Computed values

With r2SCAN, we obtain for hafnium substituting for gallium together with added hydrogen near the amorphous Al2O3/amorphous InGa3Zn2O8 interface (in the amorphous InGa3Zn2O8, 2.2 Å away from interface 1) (remark: one site in one model; shallow levels aren't counted) a stable charge across the gap of amorphous InGa3Zn2O8 of 2 e.

Calculations on polar orthorhombic (Pca21) HfO2 with Nd on 12.5% of the cation sites and compensating vacancies on 3.12% of the O sites (stress-free, one quasi-random Hf28Nd4O62 cell) with HSE06 (remark: not checked against measurements; the polar phase is strongly distorted) yield a Hill bulk modulus of 185 GPa and a Hill shear modulus of 89 GPa.

Calculations on the reaction cyclo[C(C(C)2)CHCHC(CH2)CHCH]* → cyclo[C(CC)CHCHC(CH2)CHCH]* + C* on Ru(0001) with RPBE//rev-vdW-DF2 yield an activation barrier from the adsorbed reactant of 1.11 eV.

Calculations on the gas-phase reaction [Al(OH)3]2 → 2 Al(OH)3 with a collision-limit estimate on CCSD(T)//PBE0-D3(BJ) (remark: not checked against measurements) yield a log10 of an upper bound on the high-pressure rate constant in s⁻¹ (200 °C) of -8.8, a log10 of an upper bound on the high-pressure rate constant in s⁻¹ (300 °C) of -4.1 and a log10 of an upper bound on the high-pressure rate constant in s⁻¹ (400 °C) of -0.8.

Calculations on Si at the Σ5 (001) twist grain boundary in fcc Ir (solute coverage of one atom per 0.74 nm²) with r2SCAN (remark: this method missed its lab check) yield a segregation energy from a substitutional site in bulk Ir (negative if bound) (most stable site) of -0.76 eV.

Calculations on MoCl5 adsorbed on a full inhibitor layer of (dimethylamino)trimethylsilane (bound by SiMe3(NMe2) → SiC5H14N* + ½ H2; 2.0 per nm²), less one molecule per cell, on Mo (110), bare (surface cell area 1.54 nm², p = 10 Pa) with transition-state theory on optB88-vdW//r²SCAN+rVV10 (remark: not checked against measurements; with estimated vibrations) yield a log10 of the equilibrium fractional coverage by the intact molecule, ignoring reactions (400 °C) of 0.0.

With ωB97M-V//r²SCAN+rVV10, we obtain for the reaction O-H* + MoO2Cl2 → O-MoO2Cl* + HCl at a full inhibitor layer of butylamine (bound by BuNH2 + OH* → C4H10N* + H2O; 3.6 per nm²) on amorphous Al2O3 surface with an OH density of 7.2 nm⁻² (simulation cell cross-section 1.11 nm²) (remark: not checked against measurements; one patch of a glass that a learned potential made; the separated products may be too high; the slab has a lower form) a reaction energy (from the separated reactants to the separated products) of -0.31 eV.

Calculations on CH3CHCH2* on Si-terminated t-MoSi2(112) with rev-vdW-DF2 yield a shortest bond from adsorbate C to surface Si of 1.92 Å, a longest C-H bond length within the adsorbate of 1.11 Å and a longest C-C bond length within the adsorbate of 1.54 Å.

With PBEsol, we obtain for RP-phase Ca4Sn3O10 (stress-free P21/c structure, axes of the undistorted Ruddlesden-Popper cell, a ≤ b) (remark: the Ruddlesden-Popper cell can't hold tilts that may lower it) a lattice constant a of 3.979 Å, a lattice constant b of 3.979 Å, a lattice constant c of 27.593 Å and a volume per formula unit of 218.25 Å³.

With r²SCAN+rVV10, we obtain for AlMe2(OiPr) adsorbed on amorphous SiO2 with 4.1 Si-CH3 per nm² (molecular adsorption, coverage 0.69 nm⁻²) (remark: not checked against measurements; one small patch, and a learned potential made the glass; counts from the monomer, though the vapour can be largely dimers) an adsorption energy (negative if bound) of -1.36 eV.

With r²SCAN+rVV10, we obtain for tetragonal (P42/nmc) ZrO2 doped with Ge on 3.12% of the cation sites, plus uncompensated vacancies on 3.12% of the O sites (fully relaxed Zr31GeO62 supercell, one special quasi-random structure) a volume per cation site of 33.53 Å³.

Calculations on an O atom (bonded to 2 In, 1 Ga and 1 Zn at 2.00 to 2.32 Å) in amorphous In-Ga-Zn oxide (In:Ga:Zn = 2:3:1) (defect-free, quenched sample 2) with LAK on r²SCAN geometries (remark: such values missed their lab check; a learned potential made the glass) yield a quadrupole coupling C_Q of ¹⁷O of -2.82 MHz.